Simulation summary

crystal	symmetry	case	functional	density of states within about 0.4 eV of the Fermi energy [states/eV per atom]
orthorhombic Be2Zr	Cmmm, #65	-	HSE06	0.491
TiNbGe	P-62m	neutral Nb vacancy, 27-atom cell	SOGGA	0.647